{"formula": "diamond-cubic germanium", "case": "C–Bi defect pair (C_Ge–Bi_Ge), at the measured lattice, charge -1, atom: C with 3 Ge at 1.98 to 2.00 Å, part of the defect", "xc": "r2SCAN ΔSCF", "remark": "such values missed their lab check; one k-point can split like atoms by about 0.3 eV", "initial-state contribution to the C 1s core-level shift relative to substitutional C on the Ge site in charge state 0 [eV]": -1.36}
{"formula": "hydroxylated hexagonal La2O3(0001) with a surface OH concentration of 10.0 × 10¹⁴ cm⁻²", "case": "C atom (bonded to H and 2 C) of intact adsorbed hexafluoroacetylacetone (enol), θ = 0.83 nm⁻²", "xc": "r2SCAN ΔSCF on r2SCAN+rVV10 geometries", "remark": "not checked against measurements; one of several forms of this termination; the surface is metastable, as it has a lower form; a bond of the surface opens", "initial-state part of the C 1s shift (relative to C bonded to H and 2 C in gaseous Hhfac) [eV]": -2.61}
{"formula": "clean Cu(111)", "case": "C atom (in CH3Cd; bonded to 3 H and Cd) of reacted CdMe2 (split into CH3Cd (on Cu) and CH3 (on Cu)), θ = 1.14 nm⁻²", "xc": "r2SCAN ΔSCF on r2SCAN+rVV10 geometries", "remark": "not checked against measurements; other products may be lower", "initial-state part of the C 1s shift (relative to C bonded to 3 H and Cd in gaseous CdMe2, after adding the adsorbate-free surface's work function) [eV]": 0.64}
{"formula": "pristine Cu2O(111)", "case": "C atom (in C11H19O2; bonded to O and 2 C; one of 2 alike) of reacted 2,2,6,6-tetramethyl-3,5-heptanedione (enol) (split into C11H19O2 (on Cu) and H (on O)), θ = 0.81 nm⁻²", "xc": "r2SCAN ΔSCF on r2SCAN+rVV10 geometries", "remark": "not checked against measurements; another termination may be more stable; the surface is metastable, as it has a lower form; includes a rearrangement of the slab; other products may be lower", "initial-state part of the C 1s shift (relative to C bonded to O and 2 C in gaseous Hthd, a mean over 2 such atoms) [eV]": 1.19}
{"formula": "(101) surface of α-cristobalite SiO2 with a single-silanol density of 4.9 nm⁻²", "case": "C atom (in C4H10O2Sb; bonded to 3 H and C; one of 2 alike) of the adsorbed product of the step O-H* + Sb(OEt)3 → O-Sb(OEt)2* + EtOH, θ = 0.61 nm⁻²", "xc": "r2SCAN ΔSCF on r2SCAN+rVV10 geometries", "remark": "not checked against measurements; the product may have lower forms", "initial-state part of the C 1s shift (relative to C bonded to 3 H and C in gaseous Sb(OEt)3) [eV]": 0.16}
{"formula": "clean Ru(0001)", "case": "C atom (bonded to H, 2 C and Co; C-C 1.42 to 1.43 Å, C-Co 2.09 Å; one of 5 alike) of intact adsorbed CoCp2, θ = 0.99 nm⁻²", "xc": "r2SCAN ΔSCF on r2SCAN+rVV10 geometries", "remark": "not checked against measurements; may be in another magnetic state", "C 1s binding-energy shift excluding final-state relaxation, with the pre-adsorption surface work function added (reference: C bonded to 4 H in gas-phase CH4) [eV]": 3.07}
{"formula": "SiO2 on the polar planes of SiC (4H polytype)", "case": "C atom (bonded to 3 Si at 1.77 to 1.78 Å; 2.1 Å from the defect's centre; 5.7 Å into the 4H-SiC from the interface at the C face (000-1) of 4H-SiC) (the lower in binding energy of 2 such) at a Si vacancy (charge -3; spin moment 1 μB; 6.4 Å into the 4H-SiC from the interface at the C face (000-1) of 4H-SiC) in a stack", "xc": "PBEsol ΔSCF on HSE06 geometries", "remark": "atoms' shifts narrowly missed their lab check; one small model of the interface", "C 1s core-level shift in the initial-state approximation, with respect to the same atom in the absence of the defect [eV]": -2.41, "final-state component of the C 1s CLS vs. the same atom in the defect-free cell [eV]": -0.42}
{"formula": "clean (-111) face of HfO2 in the monoclinic phase", "case": "C atom (in C2F3O2; bonded to 2 O and C) of reacted CF3COOH (split into C2F3O2 (on Hf) and H (on O)), θ = 0.76 nm⁻²", "xc": "r2SCAN ΔSCF on r2SCAN+rVV10 geometries", "remark": "not checked against measurements; other products may be lower", "initial-state contribution to the C 1s core-level shift relative to C bonded to 2 O and C in gas-phase CF3COOH [eV]": -0.05}